First-principles data

At the ωB97M-V//ωB97X-D3(BJ) level, the gas-phase ion-pair formation e⁻ + GaCl2(hfac) → GaCl(hfac)⁺ + Cl⁻ + e⁻ (hfac: hexafluoroacetylacetonato) (remark: not checked against measurements) shows a thermodynamic threshold (T = 0 K) of 8.07 eV.
At the r²SCAN-D4//ωB97X-D3(BJ) level, the gas-phase dissociative electron attachment e⁻ + Ti(MeCp)H3 → TiH3 + MeCp⁻ (remark: not checked against measurements) shows a thermodynamic threshold (T = 0 K) of 2.45 eV.
At the CCSD(T)//ωB97X-D3(BJ) level, the gas-phase dissociative ionization e⁻ + FeF2(CO)2 → FeF2(CO) + CO⁺ + 2 e⁻ (remark: not checked against measurements) shows a thermodynamic threshold (T = 0 K) of 14.50 eV.
According to r²SCAN-D4//ωB97X-D3(BJ), the gas-phase dissociative electron attachment e⁻ + PMe2(tBu) → PMe(tBu) + CH3⁻ (remark: not checked against measurements) has a thermodynamic threshold (T = 0 K) of 2.95 eV.
At the B2GP-PLYP-D3(BJ)//ωB97X-D3(BJ) level, the gas-phase dissociative electron attachment e⁻ + CoCp(CO)(OH2) → CoCp(OH2)⁻ (rearranged) + CO (remark: not checked against measurements; a ground state's spin is unsure; spin-contaminated) shows a thermodynamic threshold (T = 0 K) of 0.13 eV.
At the PBE0-D3(BJ)//ωB97X-D3(BJ) level, the gas-phase dissociative electron attachment e⁻ + CoCp(NCMe) → CoCp⁻ + MeCN (NCMe: acetonitrile) (remark: not checked against measurements; a ground state's spin is unsure; a structure keeps a stray imaginary mode) shows a thermodynamic threshold (T = 0 K) of 0.76 eV.
According to r²SCAN-D4//ωB97X-D3(BJ), the gas-phase dissociative electron attachment e⁻ + RuH(hfac)(CO)2 → RuH(CO)2⁻ + hfac (hfac: hexafluoroacetylacetonato) (remark: not checked against measurements) has a thermodynamic threshold (T = 0 K) of 3.07 eV.
At the PBE0-D3(BJ)//ωB97X-D3(BJ) level, the gas-phase DEA channel MgH(NiPr$_{2}$) + e⁻ → MgH + NiPr$_{2}$⁻ (remark: not checked against measurements) shows a thermodynamic threshold (T = 0 K) of 2.27 eV.